Computed values

compound, space group, system, theory, remark, result
Nb₄BC₇, "P6̄m2, No. 187", -, LDA, doubtful: it includes the strain energy of another functional's geometry, formation energy from the elements 0.5 eV/atom
Y₆GaTe₅(010) surface, "C2/m, No. 12", slab thickness = 12.8 Å, r2SCAN+D3(BJ)-ATM, -, work function 2.9 eV
Sc₈ZnCuSe₂S₄, "C2/m, No. 12", -, PBEsol, -, density of states N(E) averaged over approximately EF ± 0.4 eV 0.547 states/eV per atom; mixing energy relative to Sc₄CuSeS₂ and Sc₄ZnSeS₂ in the P2/m structure 1.484 meV/atom
Ga₄Al₄TeSe₇, "P3m1, No. 156", "neutral Ga vacancy (site 4 of 4), 48-atom supercell, referenced to the pure elements", MACE-MPA-0 (machine-learned potential), doubtful: it includes the strain energy of another functional's geometry, defect formation energy 1.2 eV
Ga₇P₃As₃Sb, "Cm, No. 8", "neutral P antisite on the As site (site 2 of 3), 42-atom simulation cell", HSE06, -, calculated widest band gap in the vicinity of the Fermi level 0.573 eV; calculated E_gap (HOMO-LUMO) 0.573 eV
B2 FeSi, -, "In on the Fe site, 1 in every 16 substituted", rSCAN, doubtful: it includes the strain energy of another functional's geometry, substitution energy 6.5 eV
Co3Cu4, Imm2, -, r2SCAN, -, density of states N(E) averaged over approximately EF ± 0.2 eV 0.647 states/eV per atom; degree of spin polarisation around EF -59.53 %; maximum atom-resolved spin moment 1.940 μB
YAlCO(112̄0) surface, "P6₃mc, No. 186", slab thickness = 6.9 Å, PBEsol, -, E_vac − E_VBM 3.6 eV
LiLuC₂O₆, "R3̄, No. 148", "Pb on the Lu site, 1 in every 4 substituted", r2SCAN, -, a-axis length 4.823 Å; average distance from the dopant site to its 6 nearest neighbors 2.384 Å; volume change per atom 1.588 %
HfZrS₂Te₂, -, isolated sheet, r2SCAN, -, a-axis length 3.816 Å; b 6.607 Å; thickness t measured between outermost atomic centres 3.759 Å
NiF₂, "Cmmm, No. 65", "Fe on the Ni site, 1 in every 8 substituted", PBEsol, doubtful: it relaxed to a cell whose proportions differ from the given one's by over 8%, substitution energy -0.6 eV
GeO, "Pca2₁, No. 29", "Br on the O site, 1 in every 16 substituted", HSE06, -, calculated widest band gap in the vicinity of the Fermi level 0.933 eV; calculated E_gap (HOMO-LUMO) 0.933 eV; cell spin magnetic moment 1 μB; maximum atom-resolved spin moment 0.114 μB
Pt3Al, I4/mcm, "Fe substituting for Al, 1 in 8", r2SCAN, -, substitution energy 2.0 eV
Ba2Cu2PSb, Amm2, -, AM05, -, density of states N(E) averaged over approximately EF ± 0.4 eV 0.273 states/eV per atom
chalcopyrite ZnGeSb₂, -, -, MACE-MPA-0 (machine-learned potential), -, volume 29 Å^3/atom
La₇In, "Fm3̄m, No. 225", "neutral La vacancy (next to 2 In and 10 La), La-rich case, periodic cell with 32 atoms", MACE-MPA-0 (machine-learned potential), -, defect formation energy 1.3 eV
In₆TeSe₂S₁₂, "I4/m, No. 87", -, B3LYP, -, calculated electronic band gap 2.8 eV
delafossite CuInO2, R-3m, "P substituting for O, 1 in 14", HSE06, doubtful: it includes the strain energy of another functional's geometry, substitution energy 5.2 eV
AgHg₂GaS₂Se₂, "Cm, No. 8", -, PBEsol, -, B0 49 GPa
MgZn₃La₄Sn₄, "C2/m, No. 12", -, PET-OMat-S (machine-learned potential), -, volume 27 Å^3/atom
RbBrF2, R-3m, -, HSE12s, -, calculated smallest valence-to-conduction band gap at the same k-point 4.933 eV
Sc₂SbSe(100) surface, "Pnma, No. 62", slab thickness = 10.2 Å, r2SCAN, -, specific surface energy 1.2 J/m²
La₁₀ZnAgPb₆, "P3̄1m, No. 162", -, SevenNet-0 (machine-learned potential), -, shear modulus (VRH average) 9.06 GPa; Hill-averaged Young's modulus 25.39 GPa; highest Γ-point phonon frequency of the simulation cell 100.9 cm^-1; Poisson's ratio νH in the Hill approximation 0.402; vL (polycrystal) 2.637 km/s; vt (polycrystal) 1.068 km/s
CsZn4P3, P4/mmm, "Al substituting for Zn, 1 in 16", r2SCAN, -, a-axis length 4.111 Å; lattice parameter c 10.22 Å; average distance from the dopant site to its 4 nearest neighbors 2.417 Å; volume change per atom 0.668 %
Mg₆In₂Ga, "Immm, No. 71", -, MS-PBEl, doubtful: it includes the strain energy of another functional's geometry, formation energy from the elements -0.1 eV/atom
HfSn3S6Se2, P3m1, "neutral S-on-Sn antisite (site 3 of 3), 36-atom cell", HSE06+D3(BJ), -, calculated widest band gap in the vicinity of the Fermi level 1.167 eV; calculated E_gap (HOMO-LUMO) 1.167 eV
HfZrTi4N6, P3m1, "neutral N vacancy (site 2 of 6), 48-atom cell", PBEsol, -, density of states N(E) averaged over approximately EF ± 0.4 eV 0.395 states/eV per atom
La₂Cu₂O₅, "Pbam, No. 55", "Cd on the Cu site, 1 in every 8 substituted", PBEsol, "doubtful: the cells may be in different spin or electronic states, so their differences needn't come from the stated change", substitution energy 0.3 eV
Ti₂Sn, "P6₃/mmc, No. 194", "Si on the Sn site, 1 in every 12 substituted", SG4, -, density of states N(E) averaged over approximately EF ± 0.4 eV 0.940 states/eV per atom
TaPt₄(101) surface, "I4/m, No. 87", slab thickness = 13.3 Å, r2SCAN+SOC, -, work function 5.1 eV
Y₆Au₅Sn, "Cmmm, No. 65", "neutral interstitial Y, 36-atom supercell, referenced to the pure elements", rev-vdW-DF2, doubtful: it includes the strain energy of another functional's geometry, defect formation energy 2.6 eV
Ca2Ta2O7, Fd-3m, "C substituting for O (next to 4 Ca), 1 in 28", PBEsol, doubtful: two programs disagree under PBEsol, maximum atom-resolved spin moment 1.278 μB